compound; symmetry; functional; result
MnNiZnGa; F-43m; r2SCAN meta-GGA; "Ga 4s electron count per atom (filled states) 1.4; occupied Ga 4s band centre relative to E_F -7.70 eV; Ga 4p electron count per atom (filled states) 3.1; occupied Ga 4p band centre relative to E_F -4.01 eV"
Ba5LaS6; C2/m; r²SCAN+rVV10; "Ba 5p electron count per atom (filled states) 6.0; occupied Ba 5p band centre relative to E_F -14.25 eV; La 5d electron count per atom (filled states) 1.9; La 4f electron count per atom (filled states) 0.2; occupied La 4f band centre relative to E_F -3.44 eV; S 3p electron count per atom (filled states) 5.3"
C12H11ClO; Cc; r²SCAN+rVV10; "C 2p electron count per atom (filled states) 2.7; mean energy of the filled carbon 2p states measured from the valence band edge -4.88 eV; H 1s electron count per atom (filled states) 0.7; mean energy of the filled hydrogen 1s states measured from the valence band edge -5.23 eV; O 2p electron count per atom (filled states) 4.6; mean energy of the filled oxygen 2p states measured from the valence band edge -3.33 eV"
BiGa2Te4; I4/m; r²SCAN+rVV10; "Ga 4p electron count per atom (filled states) 1.9; Te 5s electron count per atom (filled states) 1.8; mean energy of the filled tellurium 5s states measured from the valence band edge -10.61 eV; Te 5p electron count per atom (filled states) 4.3; mean energy of the filled tellurium 5p states measured from the valence band edge -2.20 eV"
Ti2Fe2CoIrGa2; P-4m2; r2SCAN meta-GGA; "Ti 3d electron count per atom (filled states) 2.9; occupied Ti 3d band centre relative to E_F -2.75 eV; Fe 3d electron count per atom (filled states) 7.0; occupied Fe 3d band centre relative to E_F -1.75 eV; Co 3d electron count per atom (filled states) 7.9; occupied Co 3d band centre relative to E_F -2.29 eV"
LaCoGe; P4/nmm; r2SCAN meta-GGA; "Ge 4s electron count per atom (filled states) 1.4; occupied Ge 4s band centre relative to E_F -8.70 eV; Ge 4p electron count per atom (filled states) 3.1; occupied Ge 4p band centre relative to E_F -2.63 eV"
CuZn13; C2/m; r2SCAN meta-GGA; "Cu 3d electron count per atom (filled states) 9.8; occupied Cu 3d band centre relative to E_F -4.18 eV; Zn 3d electron count per atom (filled states) 10; occupied Zn 3d band centre relative to E_F -8.17 eV"
C-type RhP3O9; Cc; r2SCAN meta-GGA; "Rh 4d electron count per atom (filled states) 7.2; mean energy of the filled rhodium 4d states measured from the valence band edge -1.98 eV; P 3p electron count per atom (filled states) 1.0; mean energy of the filled phosphorus 3p states measured from the valence band edge -7.05 eV; O 2p electron count per atom (filled states) 4.8; mean energy of the filled oxygen 2p states measured from the valence band edge -4.60 eV"
Y3ScSb4; P2/c; r²SCAN+rVV10; "Y 4d electron count per atom (filled states) 2.0; Sc 3d electron count per atom (filled states) 1.7; occupied Sc 3d band centre relative to E_F -2.04 eV; Sb 5s electron count per atom (filled states) 1.5; occupied Sb 5s band centre relative to E_F -9.17 eV; Sb 5p electron count per atom (filled states) 3.9"
TmPtGe; Pnma; r2SCAN meta-GGA; "Tm 5d electron count per atom (filled states) 2.1; occupied Tm 5d band centre relative to E_F -3.10 eV; Pt 5d electron count per atom (filled states) 8.9; occupied Pt 5d band centre relative to E_F -3.91 eV; Ge 4s electron count per atom (filled states) 1.4; occupied Ge 4s band centre relative to E_F -9.31 eV"
Ca3Zn8Ga3; Immm; r2SCAN meta-GGA; "Zn 3d electron count per atom (filled states) 10; occupied Zn 3d band centre relative to E_F -7.62 eV; Ga 4s electron count per atom (filled states) 1.5; occupied Ga 4s band centre relative to E_F -6.32 eV; Ga 4p electron count per atom (filled states) 3.1; occupied Ga 4p band centre relative to E_F -3.07 eV"
Rb3Cu2MnBr8; P-3m1; r²SCAN+U+rVV10; "Rb 4p electron count per atom (filled states) 6.0; occupied Rb 4p band centre relative to E_F -10.43 eV; Cu 3d electron count per atom (filled states) 9.6; occupied Cu 3d band centre relative to E_F -1.51 eV; Mn 3d electron count per atom (filled states) 5.2; occupied Mn 3d band centre relative to E_F -4.29 eV"